At the HSE06 on r2SCAN geometries level, an O atom (neighbours Ga at 2.12 Å (which has 5 O), In at 2.12 Å (6 O), In at 2.17 Å (5 O), In at 2.18 Å (4 O); 3.75 Å from the defect) at an O vacancy holding one H (charge 0; as H on metal; the missing O was bonded to 4 In; nearest metals In at 2.1 Å, In at 2.2 Å, In at 2.6 Å, In at 2.7 Å and Ga at 3.6 Å) in amorphous InGaZnO₄ with a low mass density of 5.53 g cm⁻³ (remark: a learned potential made the glass; this form is never the stable one in HSE06) shows a s-channel spin population in the atom's projector augmented-wave sphere of 0.004 electrons and an on-site p spin magnetisation within the PAW radius of 0.051 electrons.